DFT (PBE) gives Y₂CoAlO₆ in P2₁/c a formation energy of -2.78 eV atom⁻¹.
r2SCAN meta-GGA gives Nb₂Rh₆B in P4/mmm a formation energy of -0.53 eV atom⁻¹.